At the r²SCAN level, Na3AsS4 in Pmn21, orthorhombic shows an onset of strong absorption (10 per μm) of 3.347 eV, a reflectance at 589 nm of 12.10 %, a refractive index at 589 nm of 2.067, an extinction coefficient at 589 nm of 0.000 and an extinction coefficient at 193 nm of 0.801.
At the HSE06 level, Cu2CdGeSTe3 in Cm shows a calculated smallest direct gap of 0.839 eV.
At the r²SCAN level, a neutral Ni-on-Al antisite (next to 2 Al, 8 Cu and 2 Ti) in TiNiCu4Al2 in Pmmm (32-atom cell, from the pure elements) shows a formation energy of 0.05 eV.
At the r²SCAN+rVV10 level, a Ru-on-Ti substitution (site 2 of 3) in Ti2S3 (titanium sulfide) in R-3, rhombohedral (sublattice concentration 1/12) shows a density of states within about 0.4 eV of the Fermi level of 0.565 states/eV per atom.
According to r²SCAN, an O-on-S substitution in ordered Cs2S0.5Se0.5 in R-3m, rhombohedral (sublattice concentration 1/4) has a lattice constant a of 5.857 Å, a lattice constant c of 27.95 Å, a mean distance from the doped site to its 8 nearest neighbours of 3.410 Å and a change in volume per atom of -3.060 %.
At the HISS level, the (101) surface plane of PtTe (platinum telluride) in P42/mmc, tetragonal (10.2 Å thin film) (remark: doubtful: it includes the strain energy of another functional's geometry) shows a surface energy of 0.67 J/m2.
According to PBEsol, a Pb-on-Sc substitution (site 2 of 3) in Sc5GaN6 (scandium gallium nitride) in C2/m, monoclinic (sublattice concentration 1/15) has a substitution energy of 7.19 eV.
According to WC, the (11-20) surface of In5NP3As in R3m (6.1 Å film) has an ionization potential of 4.89 eV.
At the rVV10 level, an Au-on-Sn substitution (site 1 of 7) in CdSn7O8 (cadmium tin oxide) in P4mm, tetragonal (sublattice concentration 1/14) (remark: doubtful: the cells may differ in a second way, such as a distortion that only some of them made, so their differences needn't come from the stated change) shows a substitution energy of 2.00 eV.
At the PBEsol level, a (110)-oriented full-Heusler NbNi2Ga surface (4.2 Å thin film) shows a surface energy of 2.05 J/m2.
At the r²SCAN level, a (110)-oriented intermetallic RhPtNi2 surface in P4mm, tetragonal (3.8 Å thin film) (remark: doubtful: it includes the strain energy of another functional's geometry) shows a surface energy of 2.26 J/m2.
At the r²SCAN level, LiAlSi2O6 in C222, orthorhombic shows a calculated widest gap near the Fermi level of 5.648 eV and a calculated gap between filled and empty levels of 5.648 eV.
At the r²SCAN level, Al substituting for Zn in Ni4Cu3Zn in I4/mmm (1 in 4) shows a lattice constant a of 3.970 Å, a lattice constant c of 11.21 Å, a mean distance from the doped site to its 8 nearest neighbours of 2.424 Å and a change in volume per atom of -0.024 %.
At the r²SCAN level, a neutral Ru-on-Hf antisite in intermetallic Hf2MoRu in P4/mmm, tetragonal (32-atom supercell) shows a mean outward shift of the defect site's first shell of neighbours of -0.055 Å and a largest shift of a host atom of 0.107 Å.
At the r²SCAN level, a neutral Y monovacancy (next to 12 Mg and 4 Y) in intermetallic CaMg8Y3 in P3m1, trigonal (36-atom supercell) shows a mean outward shift of the defect site's first shell of neighbours of 0.015 Å and a largest shift of a host atom of 0.089 Å.
According to r²SCAN, intermetallic YHfTiRh3 in I4/mmm, tetragonal has a volume of 17.4 Å³/atom.
According to r²SCAN, a (110)-oriented intermetallic Sc2RuCo surface in P4/mmm, tetragonal (4.4 Å thin film) has a calculated band gap of 0.00 eV.
At the TM level, a Cd-on-Ga substitution in Nb2GaC MAX phase in P63/mmc, hexagonal (sublattice concentration 1/8) shows a density of states within about 0.4 eV of the Fermi level of 0.401 states/eV per atom.
At the BEEF-vdW level, Ag substituting for Pd (site 3 of 3) in Sr2Pd4Sn3As in P-4m2 (1 in 16) shows a density of states within about 0.4 eV of the Fermi level of 0.484 states/eV per atom.
According to PBEsol, a (101) film of intermetallic Ca2ScPd3 (thickness t ≈ 10 Å (ordered-cell indices)) has a calculated band gap of 0.00 eV.
At the PBEsol level, a neutral Ti-on-In antisite in Ti3In in Fm-3m (32-atom cell) (remark: doubtful) shows a net spin moment of the cell of 13.56 μB.
At the PBEsol level, Hf2CoCuGe2 in P3m1 shows an elastic constant C33 of 235.9 GPa, an elastic constant C44 of 104.7 GPa, a Poisson's ratio (Hill average) of 0.261, a longitudinal speed of sound in a polycrystal of 4.992 km/s, a transverse speed of sound in a polycrystal of 2.840 km/s and an elastic Debye temperature of 378.3 K.
According to PBEsol+DMFT, a (10-11) film of intermetallic CoNi2Al2 (approximately 9 Å thick, indexed in the ordered unit cell, with Si on the outermost Al sites) has a largest lasting moment of a d shell in the paramagnet of 0.402 μB, a largest instantaneous moment of a d shell of 1.385 μB and a mass enhancement of the quasiparticles of 1.778.
According to PBEsol, a neutral O monovacancy (site 1 of 3) in NiSiO3 in C2/c, monoclinic (40 atoms per supercell, pure elements as reference) has a formation energy of 4.09 eV.
At the r²SCAN+rVV10 level, a Ca-on-Ba substitution (5-fold site) in Ba2YO3F in P4/nmm, tetragonal (sublattice concentration 1/8) shows a substitution energy of 0.39 eV.
At the PBEsol level, intermetallic Pt2NiAl3 in R3m, rhombohedral shows a bulk modulus of 146 GPa.
At the PBEsol level, the (11-20) surface of Cd3HgS2Se2 in R3m (6.3 Å film) shows a calculated smallest direct gap of 1.351 eV.
According to HSE06, the (010) surface plane of GaAlS3 (gallium aluminum sulfide) in Pnma, orthorhombic (3.6 Å thin film) has an electron affinity of 3.49 eV.
At the r²SCAN level, a neutral Pd monovacancy (next to 6 Ni, 2 Pd and 4 Sn) in intermetallic Pd3Ni3Sn2 in Pmmm, orthorhombic (32 atoms per supercell, pure elements as reference) shows a formation energy of 1.47 eV.
According to r²SCAN, a (110)-oriented intermetallic CrNi4 surface in I4/m, tetragonal (3.9 Å thin film) has a density of states within about 0.2 eV of the Fermi level of 1.744 states/eV per atom.
According to PBEsol, a (110)-oriented intermetallic VMn5Ga4 surface in P4/mmm, tetragonal (8.0 Å thin film) (remark: doubtful) has a surface energy of 1.83 J/m2.
According to LDA, Cd2Hg8S5Se5 in Cm (remark: doubtful: it includes the strain energy of another functional's geometry) has a formation energy of -0.27 eV/atom.